Calculated properties

According to r²SCAN, a Ga atom (bonded to 4 O; 2.79 Å from the defect) at interstitial H (charge +1; as a hydroxyl; nearest metals Ga at 2.3 Å, Zn at 2.5 Å, In at 2.6 Å, Ga at 2.8 Å and Zn at 3.4 Å) in low-density a-InGaZnO4 model with ρ = 5.24 g·cm⁻³ (remark: not checked against measurements; a learned potential made the glass; includes a lasting rearrangement of the glass; without the cell's charged background, about 0.2 eV higher per unit of positive charge; with the core hole its sign may differ) has an initial-state Ga 1s core-level binding energy shift relative to the Ga average in the defect-free film of 0.07 eV and a change in the atom's initial-state Ga 1s binding energy on introducing the defect of 0.31 eV.
According to ωB97M-V//ωB97X-D3(BJ), gaseous ZrCp(OH) (name: (cyclopentadienyl)(hydroxo)zirconium) has an E(cation, optimized) − E(cation, neutral geometry) of -0.04 eV.
According to HSE06, the point defect Cr_{Hf} in baddeleyite-type hafnia (ground-state configuration in each charge state) (remark: the supercell may bias an open shell's anisotropy; not checked against measurements) has a min eig(P_ij), elastic dipole tensor, q = -1, E_F − E_VBM = 0 (positive for expansion) of -10.1 eV, a middle principal elastic dipole moment at charge -1, Fermi level at VBM (sign convention: positive expands the crystal) of -3.8 eV and a maximum eigenvalue of the elastic dipole tensor P_ij for q = -1 and E_F = E_VBM (positive = expansive) of 1.1 eV.
At the HSE06 level, Ga on Sn's site in rutile SnO2 (P42/mnm) (charge +1, spin 1, about C2v symmetry, nucleus: Sn with 6 O at 2.02 to 2.19 Å, 2.19 Å from the atom with the most spin, mean of 2 alike) (remark: the isotropic part lacks core polarization) shows an isotropic ¹¹⁹Sn hyperfine coupling constant A_iso of 55.9 MHz and an anisotropic ¹¹⁹Sn hyperfine coupling constant b (A∥ = a + 2b) of 3.04 MHz.